Computed values

| crystal | symmetry | case | functional | remark | result |
|---|---|---|---|---|---|
| In3GaAl2N6 | R3, no. 146 | - | r2SCAN | - | lattice parameter a 5.759 Å; lattice parameter c 16.41 Å |
| Ni2SiO4 | Fd-3m | Cl substituting for O, 1 in 16 | r2SCAN | - | lattice parameter a 8.178 Å; mean shortest interatomic distance from the doping site 2.116 Å; volumetric strain based on volume per atom 5.099 % |
| SnGe2SSe2 | P3m1, no. 156 | - | r2SCAN | - | lattice parameter a 3.951 Å; lattice parameter c 21.56 Å |
| Co2HfSi2 | I4/mmm, no. 139 | Y at the Hf position, on 1 of 5 sublattice sites | r2SCAN | - | lattice parameter a 3.731 Å; lattice parameter c 9.562 Å; average distance from the dopant site to its 16 nearest neighbors 2.975 Å; volumetric strain based on volume per atom 1.888 % |
| InGa5As3Sb3 | P1 | Zn substituting for Ga (site 4 of 5), 1 in 20 | r2SCAN | - | lattice parameter a 4.209 Å; lattice parameter b 7.335 Å; lattice parameter c 11.13 Å; average distance from the dopant site to its 4 nearest neighbors 2.568 Å; volumetric strain based on volume per atom -0.255 % |
| BeZnS2 | Cm, no. 8 | - | HSE06 | - | lattice parameter a 12.00 Å; lattice parameter b 3.614 Å; lattice parameter c 6.335 Å; calculated density 3.396 g/cc; average nearest-neighbour interatomic distance 2.165 Å; ∠(a, c) of the conventional cell 99.48 deg |
| CuAu-I-type PtMn | - | Ir at the Pt position, on 1 of 16 sublattice sites | PBEsol | doubtful: the run may have ended in a false, metastable or unconverged electronic or spin state | lattice parameter a 2.739 Å; lattice parameter c 3.684 Å; average distance from the dopant site to its 12 nearest neighbors 2.678 Å; volumetric strain based on volume per atom -0.495 % |
| Au3Sb2 | Ibam, no. 72 | - | r2SCAN | - | lattice parameter a 6.687 Å; lattice parameter b 11.39 Å; lattice parameter c 5.917 Å |
| Pt7Sn | Fm-3m, no. 225 | - | r2SCAN | - | lattice parameter a 7.966 Å |
| InSbTe2 | R3m, no. 160 | As at the Te position (site 1 of 2), on 1 of 14 sublattice sites | r2SCAN | - | lattice parameter a 4.328 Å; lattice parameter c 23.86 Å; average distance from the dopant site to its 6 nearest neighbors 2.964 Å; volumetric strain based on volume per atom -3.722 % |
| Ta2Nb4VN7 | P-6m2, no. 187 | S at the N position (site 4 of 4), with 14.3% sulfur | r2SCAN | - | lattice parameter a 2.967 Å; lattice parameter c 20.44 Å; average distance from the dopant site to its 6 nearest neighbors 2.399 Å; volumetric strain based on volume per atom 5.660 % |
| CaCu6O8 | Fm-3m | N substituting for O, 1 in 32 | r2SCAN | - | lattice parameter a 9.148 Å; average distance from the dopant site to its 3 nearest neighbors 1.863 Å; volumetric strain based on volume per atom -0.009 % |
| HfCu2In | - | (110) film, film thickness ~9 Å | PBEsol | - | lattice parameter a 4.465 Å; lattice parameter b 6.314 Å; average nearest-neighbour interatomic distance 2.691 Å; vertical distance between the top and bottom atoms 7.081 Å |
| Na2CoSe2 | Ibam, no. 72 | Cr at the Co position, on 1 of 6 sublattice sites | PBEsol | not the ground state | lattice parameter a 6.421 Å; lattice parameter b 11.87 Å; lattice parameter c 5.693 Å; average distance from the dopant site to its 4 nearest neighbors 2.318 Å; volumetric strain based on volume per atom -0.313 % |
| Cu3V2O8 | P21/c | W substituting for V, 1 in 4 | r2SCAN | not the ground state | lattice parameter a 6.293 Å; lattice parameter b 8.008 Å; lattice parameter c 6.516 Å; average distance from the dopant site to its 4 nearest neighbors 1.785 Å; volumetric strain based on volume per atom 3.190 % |
| Ga6As5Sb | P3m1, no. 156 | Ge at the Sb position, on 1 of 4 sublattice sites | r2SCAN | - | lattice parameter a 4.026 Å; lattice parameter c 20.05 Å; average distance from the dopant site to its 4 nearest neighbors 2.422 Å; volumetric strain based on volume per atom -1.273 % |